With r2SCAN, we obtain for cerium protactinium vanadium oxide (CePaVO$_6$) [P$\bar{3}$1c] a calculated E$_{gap}$ with SO coupling of 0.00 eV.